Simulation summary

* (NH2 + H)/AlN(10-10) at a coverage of one NH2 on each surface Al and one H on each surface N, reaction N-AlH2(NMe3)* + NH3 → N-AlH(NH2)(NMe3)* + H2 (co-reactant's ligand exchange; following N-H* + AlH3(NMe3) → N-AlH2(NMe3)* + H2; the grafted Al is bonded to one N and two NH2 of the surface), 0.93 nm² cell: r2SCAN+rVV10 (remark: other bonds change too) post-reaction bond distance R(Al-N) of the newly formed bond 1.85 Å